Simulation summary

Calculations on Ag3SiTe4 in I-42m with OFR2 yield a density of states within about 0.4 eV of the Fermi level of 0.509 states/eV per atom.

Calculations on neutral gallium on the vanadium site (Ga$_\text{V}$) (site 1 of 4) in triclinic V$_8$GaC$_4$ in P-1, #2 (26-site supercell) with r²SCAN+SOC yield a density of states within about 0.4 eV of the Fermi level of 0.624 states/eV per atom.